Computed values

According to rev-vdW-DF2, Zr in place of one Si atom in the top plane of the Si-terminated NiSi2(111) surface has a Zr height above the topmost atoms of the clean surface of 0.44 Å, a Zr displacement from the ideal lattice site of 0.44 Å, a d_min(Zr–Ni) of 2.52 Å, a d_min(Zr–Si) of 2.88 Å, an AIM atomic charge q_Zr of 1.30 e and a maximum host-atom displacement Δr_max of 0.06 Å.

According to harmonic transition-state theory on optB88-vdW//rev-vdW-DF2, the SiHCl* → SiH* + Cl* step on the Si-terminated IrSi(011) slab (axes b < a < c) (remark: the same calculation in rev-vdW-DF2 missed its lab check on barriers; no saddle, as the path falls straight to the products) has a log10 of the forward rate coefficient in s⁻¹ at 200 °C of 8.7, a log10 of the forward rate coefficient in s⁻¹ at 300 °C of 9.4, a log10 of the forward rate coefficient in s⁻¹ at 400 °C of 9.9 and a log10 of the reverse rate constant in s⁻¹ at 300 °C, per site at unit coverages of 9.5.

According to RPBE, B at the Σ9 (114)[1-10] symmetric tilt grain boundary in bcc W (1.17 solute atoms per nm²) (remark: the same calculation in r2SCAN missed its lab check) has an energy change on moving the solute from its most stable bulk W site to the most stable segregation site (negative if bound) of -3.87 eV.

According to PBEsol ΔSCF on r2SCAN+rVV10 geometries, a C atom (in CHO; bonded to H and O, and to Co of the surface) of reacted HCOOH (split into OH (on Si) and CHO (on Co and Si)) on adsorbate-free CoSi2(111) cut to expose an intact Si-Co-Si sandwich layer (adsorption density 0.91 nm⁻²) (remark: not checked against measurements; other products may be lower) has a C 1s binding energy plus the adsorbate-free surface's work function, minus the 1s binding energy of C bonded to H and 2 O in gas-phase HCOOH of -5.42 eV.

According to HSE06 on r2SCAN geometries, an O atom (bonded to 1 Ga and 3 Zn; 2.48 Å from the defect) at an O vacancy (charge 0; the missing O was bonded to 1 Ga and 3 Zn; nearest metals Zn at 1.5 Å, Zn at 1.6 Å, Zn at 1.9 Å, Ga at 2.6 Å and Zn at 3.1 Å) in amorphous In-Ga-Zn oxide (In:Ga:Zn = 1:3:6) (remark: such values missed their lab check; a learned potential made the glass; includes a lasting rearrangement of the glass; the sign means little, as η is near 1) has a ¹⁷O quadrupolar coupling constant C_Q of -2.25 MHz.

According to HSE06, Hf0.75Zr0.25O2 in the tetragonal P42/nmc structure with La replacing 6.25% of the cations, charge-balanced by vacancies on 1.56% of the O sites (zero stress, one Hf23Zr7La2O63 special quasirandom structure (SQS)) (remark: the same calculation in r2SCAN+rVV10 missed its lab check; the tetragonal cell is distorted, and is tetragonal only on average; the cell is held, and may deform if free; linear only in small fields) has a tr(ε^S)/3 (static, relative) of 30.7, a minimum principal static dielectric constant (clamped, constant strain) of 24.2, an intermediate principal clamped static permittivity ε^S of 33.3 and a maximum principal static dielectric constant, strain-clamped of 34.5.

According to B3LYP-D4/C-PCM, the third intermediate in the aqueous cleavage of the Si-N bond of SiF3-N(SiH3)2 (a cluster model of silicon nitride) by water (helped by NH3) (3 further explicit waters, etchant at 1 mol/L, associative path; at this point: adduct) has a Si–N distance to the leaving group of 2.008 Å, a length of the new Si-O bond of 1.628 Å and a bond angle between the newly attached and departing groups of 88 deg.

At the LAK on r2SCAN geometries level, a Zn atom (bonded to 4 O; 3.64 Å from the defect) at an O vacancy holding one H (charge -1; as H on metal; the missing O was bonded to 3 Ga; nearest metals Ga at 1.3 Å, Ga at 2.0 Å, Ga at 2.4 Å, Ga at 3.0 Å and Ga at 3.5 Å) in a-Ga-Zn-O (cation ratio Ga:Zn = 5:1) (remark: such values missed their lab check; a learned potential made the glass; metals trap two of the electrons, and in HSE06 such forms are almost never as stable as charge +1) shows a ⁶⁷Zn NQCC (C_Q) of 38.7 MHz.

According to scalar-relativistic MP2, an isolated pair of neutral Mg and Tc atoms (lowest electronic state found, relative to the separate atoms) (remark: not checked against measurements) has an interaction energy at a separation of 0.25 Å of 5887.5 eV, an interaction energy at a separation of 0.3 Å of 3836.1 eV, an interaction energy at a separation of 0.35 Å of 2639.7 eV, an interaction energy at a separation of 0.4 Å of 1897.4 eV, an interaction energy at a separation of 0.45 Å of 1390.2 eV and an interaction energy at a separation of 0.5 Å of 1016.2 eV.

According to rev-vdW-DF2//r2SCAN+rVV10, the reaction 1/2 Cl2(g) → Cl(surface) on Ru(0001) precovered with 1/4 ML O in hcp hollow sites (2×2) after adsorption of 11.9 Cl atoms per nm² (cell area 1.01 nm²) (remark: r2SCAN+rVV10 missed its lab check; a rebuilt layer, which a real surface needn't reach) has a mean reaction energy between zero coverage and this coverage of -1.26 eV and an average reaction energy from 7.9 per nm² to this coverage of -0.02 eV.

According to r2SCAN+rVV10, layered hexagonal (held flat) ZnO with Sc on 4.17% of the cation sites and compensating vacancies on 2.08% of the cation sites (stress-free, one quasi-random Zn45Sc2O48 cell) has a volume per cation of 22.53 Å3 and a lattice parameter ratio c/a of 1.298.

At the r2SCAN level, the Ir_Ga defect in InGaZnO4 (space group P2/m) (+2 charge state, Ga and Zn arranged in ordered rows) (remark: such values missed their lab check) shows a ΔEB(O 1s) w.r.t. perfect bulk (initial-state approx., 1 atom, 1.8 Å from defect center) of 2.64 eV, an average change in oxygen 1s binding energy from its perfect-crystal value for 2 atoms 1.9 Å from the defect center (initial-state approximation) of 2.26 eV, a ΔEB(O 1s) w.r.t. perfect bulk (initial-state approx., 1 atom, 2.0 Å from defect center) of 1.27 eV and a ΔEB(O 1s) w.r.t. perfect bulk (initial-state approx., 1 atom, 2.1 Å from defect center) of 1.70 eV.

According to LC-ωPBE-D3(BJ)/SMD//B3LYP-D4 with no outer waters and a literature proton hydration energy, the dissociation H3NSO3 ⇌ H2NSO3⁻ + H⁺ in water (ligand, in any protonation state: sulfamate) (remark: the same calculation in ωB97M-V/SMD missed its lab check; the method's mean absolute error on like measurements is 3.8 log units) has a pKa (25 °C) of 0.8.

At the r2SCAN+rVV10 level, a single Cu adatom on Ta(110) with Ru in a quarter of its top layer (remark: the added element's arrangement is assumed) shows a nearest-neighbour distance to Ru at the preferred adsorption site of 2.49 Å, a had at the global-minimum site (zero at the clean surface's outermost atom) of 1.74 Å, a Bader charge in the most favourable adsorption site of -0.34 e and an adatom local spin magnetic moment, magnitude, by Hirshfeld analysis at the energetically most favourable site of 0.00 μ_B.

At the optB88-vdW//r2SCAN+rVV10 level, the reaction Hf(NMe2)4 → HfC8H24N4(H2)* (in which the surface's O-H bond parts, with what it took from the surface in brackets; Hf(NMe2)4 = tetrakis(dimethylamido)hafnium) at a full inhibitor layer of bis(dimethylamino)dimethylsilane (bound by SiMe2(NMe2)2 + H* → SiC4H12N* + C2H7N; 3.1 per nm²), less one molecule per cell, on a-Ta2O5 with a surface OH coverage of 4.7 per nm² (supercell area of 1.27 nm²) (remark: not checked against measurements; one patch of a glass that a learned potential made; the slab has a lower form) shows an energy change of reaction from isolated reactants to adsorbed products of -1.92 eV.

According to r2SCAN+rVV10, layered hexagonal (held flat) Al0.75Sc0.25N with Hf on 8.33% of the cation sites and C on 8.33% of the anion sites (stress-free, one quasi-random Al32Sc12Hf4C4N44 cell) has an Al effective coordination number of 4.4, a mean bond length at Al sites of 1.980 Å, a Hf effective coordination number of 4.8, a mean bond length at Hf sites of 2.105 Å, a Sc effective coordination number of 4.8 and a mean bond length at Sc sites of 2.120 Å.